Calculated properties

HSE06 run on Li5RuO4 in C2/m finished: average volume per atom = 10.0 Å³ per atom